Calculations on Nb3HfGe4Sb3Te (space group #99) with GGA-PBEsol yield a density of 8.95 g/cm^3, an E_hull (compound itself excluded from the hull) of 24 meV per atom and a N(E_F) of 0.33 per eV per atom.

Calculations on TlHf3B5 (space group #187) with r²SCAN yield an E_f of -0.88 eV atom⁻¹.

Calculations on HgMg3Te4 (space group #215) with HSE yield a theoretical energy band gap of 1.99 eV.

With r²SCAN, we obtain for KAlO4Te(010) surface (space group #36) a surface energy of 0.38 J/m2.

Calculations on a neutral vacant Te site (Va_Te) in BeCd3Te4 (space group #215) (tellurium-rich environment) with r2SCAN+rVV10 yield a formation energy of 2.38 eV.

With r²SCAN, we obtain for Na3Si2B6 (space group #164) a bulk modulus B_0 of 70 GPa.

Calculations on Ni2Zr3Si3(201) surface (space group #62) (non-spin-polarized) with r²SCAN yield a work function of 3.25 eV.

With r2SCAN+rVV10, we obtain for Hf4Al2CsN3 (space group #147) a density of 6.48 g/cm^3, an E_hull (compound itself excluded from the hull) of 178 meV per atom, a cohesive energy per atom of 6.12 eV atom⁻¹ and a N(E_F) of 0.35 per eV per atom.

With r²SCAN, we obtain for Zr2RbS3 (space group #164) a density of 4.60 g/cm^3, an E_hull (compound itself excluded from the hull) of 66 meV per atom, a cohesive energy per atom of 5.23 eV atom⁻¹ and a N(E_F) of 0.25 per eV per atom.

Calculations on NaTa6W7Sb2 (space group P4/mmm) with r²SCAN yield a modulus of elasticity in shear of 51 GPa and an E of 138 GPa.

With r²SCAN, we obtain for the (111) surface of NiZnAs (space group P4/nmm) (no spin) a surface energy of 0.87 J/m2.

With r²SCAN, we obtain for Mo3Na2Se4 (space group #2) an E_f of -0.79 eV atom⁻¹.

With HSE06+D3, we obtain for Cd6S6HCl (space group #26) a theoretical direct gap E_g^dir of 2.36 eV, a theoretical SOC-corrected band gap of 2.34 eV, a density of 4.58 g/cm^3 and an E_hull (compound itself excluded from the hull) of 33 meV per atom.

With r²SCAN, we obtain for the (0001) surface of Cu3Zr8N12 (space group R-3m) a work function of 5.36 eV.

Calculations on MnCaP4O12 (space group #15) with r2SCAN+U yield a theoretical energy band gap of 4.94 eV.

Calculations on AlBe2CuSe4 (space group #82) with HSE yield a theoretical energy band gap of 3.02 eV.